rhombohedral ZnPtO3 (R-3, No. 148), temperature: 300 K by r2SCAN meta-GGA => frequency below which heat is carried (50%) 61 cm-1, frequency below which heat is carried (90%) 153 cm-1
α-HoSF, temperature: 600 K by r2SCAN meta-GGA => frequency below which heat is carried (50%) 68 cm-1, frequency below which heat is carried (90%) 237 cm-1
Ti2InN MAX phase, temperature: 600 K by r2SCAN meta-GGA => frequency below which heat is carried (50%) 107 cm-1, frequency below which heat is carried (90%) 219 cm-1
ZnGeO3 (C2/c), at 300 K by r2SCAN meta-GGA => frequency below which heat is carried (50%) 60 cm-1, frequency below which heat is carried (90%) 204 cm-1
monoclinic LaInO3 (P21/m, No. 11), temperature: 300 K by r2SCAN meta-GGA => frequency below which heat is carried (50%) 52 cm-1, frequency below which heat is carried (90%) 150 cm-1
cubic Ti3W (Fm-3m, No. 225), temperature: 300 K by r2SCAN meta-GGA => frequency below which heat is carried (50%) 75 cm-1, frequency below which heat is carried (90%) 171 cm-1
hexagonal InGaS3 (P61, No. 169), temperature: 600 K by r2SCAN meta-GGA => frequency below which heat is carried (50%) 26 cm-1, frequency below which heat is carried (90%) 50 cm-1
tetragonal Gd2Ge2O7 (P41212, No. 92), temperature: 300 K by r2SCAN meta-GGA => frequency below which heat is carried (50%) 53 cm-1, frequency below which heat is carried (90%) 107 cm-1
CaGa2As2 (R-3m), at 600 K by r2SCAN meta-GGA => frequency below which heat is carried (50%) 66 cm-1, frequency below which heat is carried (90%) 140 cm-1
monoclinic InSbSe4 (P2/m, No. 10), temperature: 600 K by r²SCAN+rVV10 => frequency below which heat is carried (50%) 45 cm-1, frequency below which heat is carried (90%) 99 cm-1
orthorhombic ErMnO3, temperature: 300 K by r²SCAN+U => frequency below which heat is carried (50%) 64 cm-1, frequency below which heat is carried (90%) 372 cm-1
Sb2AsSe2 (C2/m), at 300 K by r²SCAN+rVV10 => frequency below which heat is carried (50%) 32 cm-1, frequency below which heat is carried (90%) 82 cm-1
maricite NaFePO4, temperature: 600 K by r²SCAN+U => frequency below which heat is carried (50%) 78 cm-1, frequency below which heat is carried (90%) 254 cm-1
rhombohedral TiSb3S8 (R-3m, No. 166), temperature: 300 K by r²SCAN+rVV10 => frequency below which heat is carried (50%) 37 cm-1, frequency below which heat is carried (90%) 106 cm-1
CdI2-type ZrSe2, temperature: 600 K by r²SCAN+rVV10 => frequency below which heat is carried (50%) 47 cm-1, frequency below which heat is carried (90%) 126 cm-1
monoclinic CuTi2O5 (C2/c, No. 15), temperature: 600 K by r2SCAN meta-GGA => frequency below which heat is carried (50%) 86 cm-1, frequency below which heat is carried (90%) 406 cm-1
monoclinic Cs2La2CeS6 (C2/m, No. 12), temperature: 600 K by r²SCAN+rVV10 => frequency below which heat is carried (50%) 59 cm-1, frequency below which heat is carried (90%) 115 cm-1
PbMn2SnO8 (Cmmm), at 600 K by r²SCAN+U => frequency below which heat is carried (50%) 91 cm-1, frequency below which heat is carried (90%) 313 cm-1
NiAs-type TiS, temperature: 600 K by r2SCAN meta-GGA => frequency below which heat is carried (50%) 115 cm-1, frequency below which heat is carried (90%) 217 cm-1
monoclinic GeSi2As3 (C2/m, No. 12), temperature: 300 K by r²SCAN+rVV10 => frequency below which heat is carried (50%) 58 cm-1, frequency below which heat is carried (90%) 118 cm-1
triclinic Ca2ZrTiGe2O10 (P-1, No. 2), temperature: 300 K by r2SCAN meta-GGA => frequency below which heat is carried (50%) 74 cm-1, frequency below which heat is carried (90%) 353 cm-1
tetragonal AgCd2AlSe4 (I-42m, No. 121), temperature: 300 K by r²SCAN+rVV10 => frequency below which heat is carried (50%) 20 cm-1, frequency below which heat is carried (90%) 62 cm-1
HP2-SiS2 (P21/c, No. 14), temperature: 600 K by r2SCAN meta-GGA => frequency below which heat is carried (50%) 44 cm-1, frequency below which heat is carried (90%) 174 cm-1
rhombohedral Sc2AlMoO6 (R3, No. 146), temperature: 600 K by r²SCAN+U => frequency below which heat is carried (50%) 85 cm-1, frequency below which heat is carried (90%) 220 cm-1
calcite-type VBO3 (R-3c, No. 167), temperature: 600 K by r²SCAN+U => frequency below which heat is carried (50%) 154 cm-1, frequency below which heat is carried (90%) 300 cm-1
rhombohedral Al2(CN2)3 (R-3c, No. 167), temperature: 300 K by r2SCAN meta-GGA => frequency below which heat is carried (50%) 120 cm-1, frequency below which heat is carried (90%) 304 cm-1
orthorhombic ZnGaSnSb3 (Imm2, No. 44), temperature: 600 K by r²SCAN+rVV10 => frequency below which heat is carried (50%) 36 cm-1, frequency below which heat is carried (90%) 79 cm-1
rhombohedral Ba2CaB6O12 (R-3, No. 148), temperature: 300 K by r2SCAN meta-GGA => frequency below which heat is carried (50%) 49 cm-1, frequency below which heat is carried (90%) 110 cm-1
orthorhombic ordered Hf0.5Zr0.5O2 (Cmmm, No. 65), temperature: 300 K by r2SCAN meta-GGA => frequency below which heat is carried (50%) 84 cm-1, frequency below which heat is carried (90%) 244 cm-1
tetragonal MgFeCrO4 (P4122, No. 91), temperature: 300 K by r²SCAN+U => frequency below which heat is carried (50%) 89 cm-1, frequency below which heat is carried (90%) 173 cm-1
α-MoSi2 (I4/mmm), at 600 K by r2SCAN meta-GGA => frequency below which heat is carried (50%) 187 cm-1, frequency below which heat is carried (90%) 322 cm-1
ilmenite-type TlSbO3 (R-3, No. 148), temperature: 300 K by r²SCAN+rVV10 => frequency below which heat is carried (50%) 85 cm-1, frequency below which heat is carried (90%) 293 cm-1